formula & case & functional & remark & result \\
\hline
hydroxylated anatase TiO2(001), with 4.7 terminal OH per nm² & surface Ti atom (bonded to 6 O; 1.6 Å below the adsorbate-free surface's top heavy atom) beside reacted MeSO3H (split into CH3O3S (on Ti) and H (on O)), coverage 0.78 per nm² & PBEsol ΔSCF on r²SCAN+rVV10 geometries & its lab check passed, but had no case like this; the real surface's full reconstruction is left out; other products may be lower; less sure for a transition metal in a compound & core-level Ti 2p3/2 binding-energy shift (relative to the substrate's own line) -0.15 eV \\
hydroxylated monoclinic ZrO₂(-111) surface (4.5 bridging OH/nm²) & Ti atom (bonded to 4 Cl, and to 2 O of the surface) of intact adsorbed TiCl4, surface coverage 0.75 nm⁻² & HSE06 ΔSCF on r²SCAN+rVV10 geometries & not checked against measurements; a bond of the surface opens; less sure, as electrons probably drifted into a level that the hole pulls down; less sure for a transition metal in a compound & core-level Ti 2p3/2 binding-energy shift (relative to Ti bonded to 4 Cl in gaseous TiCl4) -2.00 eV \\
bare TiN (100) substrate & surface Ti atom (bonded to H and 5 N; 0.1 Å above the adsorbate-free surface's top heavy atom; one of 2 alike) beside the adsorbed product of the step H2 → H* + H* (H2 dissociates at a bond to H), surface coverage 0.86 nm⁻² & PBEsol ΔSCF on r²SCAN+rVV10 geometries & its lab check passed, but had no case like this; the product may have lower forms & core-level Ti 2p3/2 binding-energy shift (relative to the substrate's own line) 0.12 eV \\